Simulation summary

compound  space group  case  method  remark  result
SrLaPd4Ge4  P4/mmm  1 + 1 superlattice  LAK  doubtful: it includes the strain energy of another functional's geometry  heat of formation -0.7 eV/atom
BiNa₆P  P3̄m1, No. 164  2/2 SL  HSE06+D3(BJ)  -  calculated bandgap 0.3 eV
ordered Ru₂ZnSn₀.₅Ge₀.₅  P4/mmm, No. 123  2/2 SL  PET-OMat-S (machine-learned potential)  -  heat of formation 0.0 eV/atom
ordered Hf₀.₅Zr₀.₅H₂  R3̄m, No. 166  -  PET-MAD-S 1.6 (machine-learned potential)  -  atomic volume 9 A^3/atom
NiBr2  -  sheet, two layers, turned 180°, Br over a deeper Br  DFT (PBE)  -  ionisation energy 5.9 eV
GeNiPdSi  Pm, No. 6  -  r2SCAN+rVV10  -  heat of formation -0.4 eV/atom
ordered TlAlS₀.₅Se₁.₅  P3m1, No. 156  -  PET-OMAD-S+D3(BJ) (machine-learned potential)  -  VRH shear modulus G 18.44 GPa; Hill Young's modulus E_H 48.16 GPa; C11 75.43 GPa; C12 30.56 GPa; C13 24.71 GPa; C33 63.41 GPa
CoNiPt₂  Pmmm, No. 47  -  DFT-LDA  -  net magnetic moment μ 0.7 μ_B/atom
NbSe₂  -  atomically thin sheet, bilayer, 180° twist, Se above a hollow site  SCAN  -  density of electronic states g(E) within roughly 0.2 eV on either side of the Fermi level 0.834 states/eV per atom
AuCsTe  Pmma, No. 51  -  DFT (PBEsol)  doubtful  hole effective mass (harmonic mean over directions) 0.598 m_e
Cd3HgSeSTe2  P3m1  1 + 1 superlattice  PET-MAD-S 1.6 (machine-learned potential)  -  atomic volume 31 A^3/atom
BCHfTi  Pc, No. 7  2/2 SL  PET-MAD-S 1.6 (machine-learned potential)  doubtful: it relaxed to a cell whose proportions differ from the given one's by over 8%  heat of formation -0.7 eV/atom
SnPtS2SeTe  Pm  1 + 1 superlattice  DFT (PBEsol)  -  atomic volume 23 A^3/atom
Fe₄MnPd₂Pt  Pmmm, No. 47  1/1 SL  revPBE  -  density of electronic states g(E) within roughly 0.4 eV on either side of the Fermi level 1.049 states/eV per atom; spin polarization near the Fermi level -30.54 %; maximum local spin moment 2.944 μB
C₄TaTiV₂  P2/m, No. 10  1/1 SL  DFT (PBE)  -  atomic volume 10 A^3/atom
AlGaInN₃  Pmm2, No. 25  2/2 SL  PBEsol+D3(BJ)  -  hole effective mass (harmonic mean over directions) 0.365 m_e
ordered Sn₀.₁₂₅Ge₀.₁₂₅Si₀.₇₅  P3m1, No. 156  1/1 SL  DFT-LDA  -  density of electronic states g(E) within roughly 0.4 eV on either side of the Fermi level 0.121 states/eV per atom
rutile O₂V  P4₂/mnm, No. 136  -  DFT (PBEsol)  -  density of electronic states g(E) within roughly 0.4 eV on either side of the Fermi level 0.538 states/eV per atom; spin polarization near the Fermi level 71.43 %; maximum local spin moment 1.016 μB
S₂W  -  atomically thin sheet, double layer, interlayer rotation 180°, S–S eclipsed across the interface  r2SCAN+rVV10  -  ionisation energy 5.7 eV
ordered Cd₀.₅Zn₀.₅S₀.₅Se₀.₅  R3m, No. 160  -  DFT (PBEsol)  doubtful: it includes the strain energy of another functional's geometry  heat of formation -0.6 eV/atom
ordered TlAl₀.₅Ga₀.₅SeTe  R3m, No. 160  2/2 SL  PBE+D3(BJ)  -  atomic volume 30 A^3/atom
MoTe₂  -  atomically thin sheet  HSE06@PBE  -  CBM depth below vacuum 3.3 eV
S₂Sn  -  atomically thin sheet, two stacked monolayers, same orientation, sulfur above deeper-lying sulfur  PBE+D3(BJ)  -  CBM depth below vacuum 5.2 eV
BrClCsISn  P4/mmm, No. 123  2/2 SL  PET-OMAD-S (machine-learned potential)  -  atomic volume 39 A^3/atom